Computed values

With DFT (r2SCAN), we obtain for tetragonal ScTaRuIn (P4mm) a formation energy from the elements of -0.37 eV atom⁻¹.
Calculations on Sc5As4S (I4/mmm) with PET-OMat-S (machine-learned potential) yield a formation energy from the elements of -1.48 eV atom⁻¹.
Calculations on orthorhombic ordered ScAl$_{3}$As$_{0.5}$P$_{1.5}$ (Amm2) with PET-OMAD-S (machine-learned potential) (remark: doubtful: it relaxed to a cell whose proportions differ from the given one's by over 8%) yield a formation energy from the elements of -0.39 eV atom⁻¹.
Calculations on monoclinic PdV$_{2}$AsTe (P2$_{1}$/m) with DFT (PBEsol) yield a formation energy from the elements of -0.30 eV atom⁻¹.
With DFT (LDA), we obtain for orthorhombic ordered Rb$_{0.5}$Na$_{0.5}$Mg$_{0.5}$Cd$_{0.5}$Bi (Pmm2) a formation energy from the elements of -0.41 eV atom⁻¹.
Calculations on rhombohedral Zr$_{2}$Co$_{3}$Ni (R$\bar{3}$m) with BEEF-vdW yield a formation energy from the elements of -0.31 eV atom⁻¹.
With PET-MAD-S 1.6 (machine-learned potential), we obtain for monoclinic TiSi$_{4}$C$_{4}$Sn (Cm) a formation energy from the elements of 0.18 eV atom⁻¹.
Calculations on hexagonal BaHOI (P6$_{3}$mc) with MS-B86bl yield a formation energy from the elements of -1.83 eV atom⁻¹.
Calculations on rhombohedral YInS$_{2}$ (R$\bar{3}$m) with DFT (r2SCAN) yield a formation energy from the elements of -1.64 eV atom⁻¹.
With DFT (PBEsol), we obtain for tetragonal ordered Cs$_{0.5}$K$_{0.5}$GaPb (P4mm) a formation energy from the elements of -0.14 eV atom⁻¹.
With vdW-DF3-opt2, we obtain for La2Pd4P3 (I-4m2) a formation energy from the elements of -1.10 eV atom⁻¹.
With r2SCAN+rVV10, we obtain for tetragonal MnCoS$_{2}$ (P$\bar{4}$m2) (remark: doubtful: a missing or small moment may come from starting with too little spin, or none) a formation energy from the elements of -0.50 eV atom⁻¹.
Calculations on tetragonal La$_{2}$Rh$_{4}$NiAs$_{3}$ (P$\bar{4}$m2) with DFT (r2SCAN) yield a formation energy from the elements of -0.94 eV atom⁻¹.
Calculations on rhombohedral V$_{2}$WCr$_{2}$ (R$\bar{3}$m) with DFT (PBEsol) yield a formation energy from the elements of -0.04 eV atom⁻¹.
Calculations on Sr3Hg2P4 (C2/m) with vdW-DF3-opt2 yield a formation energy from the elements of -0.76 eV atom⁻¹.
Calculations on GeSi5C6 (P-4m2) with DFT (r2SCAN) yield a formation energy from the elements of -0.24 eV atom⁻¹.